First-principles data

compound, case, functional, remark, stable charge state at the Ge VBM [e], stable defect charge at the n-type limit of the Ge gap (EF = E_CBM) [e]
a Ge vacancy near the interface of HfO2 on Ge(001), "4.7 Å into the Ge from interface 1, the upper (001) face of Ge against HfO2, at a site bonded to 4 Ge", r2SCAN meta-GGA, one site in one model; shallow levels aren't counted, -1, -2
near-interface H interstitial in Al₂O₃/Ge(001), "interface 1 (upper (001) face of Ge, against Al₂O₃), 3.9 Å deep in Ge, 2 bonded Ge neighbours when charged +1, 1 when charged -1", HSE06 hybrid DFT, one site in one model; shallow levels aren't counted, 1, -1
interstitial H near the interface of GeO2 on Ge(111), "2.2 Å into the amorphous GeO2 from interface 1, bonded to 1 O at charge +1, bonded to 1 O at charge -1", TASK, "one site in one model; shallow levels aren't counted; includes a wider rearrangement of the stack; the H stays a proton, with its electrons on the stack's own atoms", 1, -1
interstitial H near the interface of pseudomorphic Ge on Si(001), "7.3 Å into the Ge from interface 1, bonded to 2 Ge at charge +1, bonded to 1 Ge at charge -1", HSE06 hybrid DFT, one site in one model; shallow levels aren't counted, 1, -1